DFT results

Q: What does HSE06 hybrid DFT give for Sn2CoPd2Au [P3m1]?
A: The electronic density of states near the Fermi level (within about 0.2 eV) is 0.418 states/eV per atom.

Task: estimate the r2SCAN+SOC result for ZrIrAl [P-62m].
Answer: electronic density of states near the Fermi level (within about 0.2 eV) 0.538 states/eV per atom

Task: estimate the r2SCAN meta-GGA result for NiCu2Al4 [Cmmm].
Answer: volume per atom 13.7 Å^3/atom

Task: estimate the BLYP result for Hg2Ba [Imma] (remark: doubtful: it relaxed to a cell whose proportions differ from the given one's by over 8%).
Answer: electronic density of states near the Fermi level (within about 0.4 eV) 0.591 states/eV per atom, isotropic shear modulus μ (Hill approximation) 18.46 GPa, E_VRH 48.52 GPa, ν (Hill average) 0.314, v_L (polycrystal) 2.744 km s⁻¹ and transverse acoustic velocity v_T in polycrystalline form 1.429 km s⁻¹

Q: What does DFT (PBEsol) give for tetragonal silver gallium sulfide?
A: The hole effective mass (harmonic mean over directions) is 0.353 m0 and the median optical transition energy E_med is 5.156 eV.

Q: What does DFT (PBEsol) give for Al2Fe5Cr [I4/mmm] (uniaxial strain ∥ [001]: +2.4%, transverse dimensions constant)?
A: The mean nearest-neighbour (NN) spacing is 2.421 Å, the smallest first-neighbour distance of aluminum is 2.491 Å and the longest Al bond length in the first coordination shell is 2.903 Å.

Q: What does DFT (PBEsol) give for MnPd5Si [P4/mmm]?
A: The ΔH_f is -0.45 eV/atom.

Q: What does DFT (PBEsol) give for V5Se4 [I4/m] (using the Cr5Se4 cell parameters)?
A: The electronic density of states near the Fermi level (within about 0.2 eV) is 0.714 states/eV per atom.

Q: What does HSE06+BSE give for YNaK2Cl6 [R-3] (under biaxial strain of +3% in the (0001) plane)?
A: The median optical transition energy E_med is 8.365 eV.

Task: estimate the DFT (PBEsol) result for FeYC2 [P4/nmm].
Answer: ΔH_f -0.28 eV/atom

Q: What does HSE06 hybrid DFT give for Sb2AuTe4 [P3m1]?
A: The electronic density of states near the Fermi level (within about 0.2 eV) is 0.382 states/eV per atom.

Task: estimate the rev-vdW-DF2 result for Sb4Se3 [R-3m].
Answer: ΔH_f -0.19 eV/atom